Simulation summary

Ba1 Se4 Sr1 Ti1 [No. 11]
functional: LAK
m<sub>e</sub>*: 1.34 m_e